{"compound": "a free-standing (011) film of 5 cation layers cut from polar orthorhombic (Pca21) ZrO2", "system": "polar axis c, bare", "method": "one-shot HSE06 on r²SCAN+rVV10 orbitals and geometries", "remark": "not checked against measurements", "energy of the uncleaved crystal above the bulk monoclinic phase (space group P21/c) [meV per cation]": 62.4}
{"compound": "free-standing HfO2(111) (cubic P-43m parent phase, thickness of 5 cation layers)", "system": "in-plane lattice relaxed, with areas as cut, bare, held to its symmetry", "method": "r²SCAN+rVV10", "remark": "not checked against measurements", "energy of the uncleaved crystal above the bulk monoclinic phase (space group P21/c) [meV per cation]": 152.1}
{"compound": "freestanding Hf0.5Zr0.5O2 membrane with (011) faces and 8 cation layers, derived from the polar oIII polymorph (Pca2_1)", "system": "polar axis c, Hf and Zr in alternate planes, with 1 × (O replaced by 2 F) on each face per 37 Å² cell, faces named by its polarization as cut", "method": "r²SCAN+rVV10", "remark": "not checked against measurements", "energy of the uncleaved crystal above the bulk monoclinic phase (space group P21/c) [meV per cation]": 38.7}